Cu2Mg(PO4)2 (space group P-1) / r²SCAN+U / heat of formation: -2.13 eV/atom
K2TeI6 (space group P21/c) / r²SCAN+rVV10 / average volume per atom: 41.1 Å3/atom
MnBi₂Te₄ (space group No. 166), double counting: following, bands: pbesol, kelvin: 600 / PBEsol+DMFT at 600 K with no U on the anions / spectral weight on magnetic ions normalised to the total at the poorer edge of the DMFT energy gap, assigned 0 if there is no gap or a broad band sets it: 1 %
Ge2As2Te5 (space group P-3m1) / r²SCAN+rVV10 / K0: 39 GPa
Pd₄Ti₅P₄ (space group No. 87), (100) face / r2SCAN / WF: 4.34 eV
AlSiCN (space group No. 156) / r²SCAN+rVV10 / total magnetic moment per atom: 0.00 μB per atom
AgCdInS3 (space group Cm) / r²SCAN+rVV10 / K0: 62 GPa
Fe₂B₂O₅ (space group No. 2) / PBEsol+DMFT at 600 K / fraction of states at the poorer edge of the gap from a single magnetic species in dynamical mean-field theory: 60 %
V₅Se₂S₆ (space group No. 12) / r2SCAN / calculated density: 4.23 g/cm^3 / E_compound − E_competing phases: 5 meV per atom / cohesive energy: 4.70 eV/atom
CoVSb (space group No. 216) / the relaxation of a second structure type (r²SCAN) / DFT bandgap change ΔEg on going to the ZrBeSi-type phase: 0.00 eV / volume change on transformation to the ZrBeSi-type structure: -9.5 %
Ca4Ni2RhC5 (space group C2/m), (001) surface, no spin / r2SCAN / surface energy σ: 0.78 J/m²
Rh₂BaGe₂ (space group No. 14) / r2SCAN / K0: 97 GPa